DFT results

Task: estimate the r2SCAN+rVV10 result for a neutral S atom on Si's site in biaxially strained (−1.5%) clean Si(001)-(2×1) (A = 2.29 nm² per surface cell) (remark: this method missed its lab check; includes a rearrangement of the surface; may include the trapping of the dopant's carrier).
Answer: energy of the atom in the fourth layer under a dimer row relative to the ninth layer -1.72 eV